Task: estimate the PET-OMat-S (machine-learned potential) result for TiTaRuCu in No. 99.
Answer: bulk modulus 189 GPa

Q: What does PBE+D3(BJ) give for ordered W<sub>0.25</sub>Mo<sub>0.75</sub>S<sub>2</sub> in No. 187?
A: The bulk modulus is 62 GPa.

Task: estimate the PBE result for Ge<sub>3</sub>C in No. 187.
Answer: bulk modulus 75 GPa

Q: What does PET-OMat-S (machine-learned potential) give for WNi<sub>2</sub>Al in No. 225?
A: The bulk modulus is 210 GPa.